r2SCAN predicts that monoclinic Mo3Al4Ge2 (space group C2) has a reflectance (450 nm) of 44 %, a reflectance (550 nm) of 41 %, a reflectance (633 nm) of 44 % and a reflectance (650 nm) of 44 %. r2SCAN gives La3Ir2In3 (space group P-62m) a reflectance (450 nm) of 45 %, a reflectance (550 nm) of 60 %, a reflectance (633 nm) of 61 % and a reflectance (650 nm) of 61 %.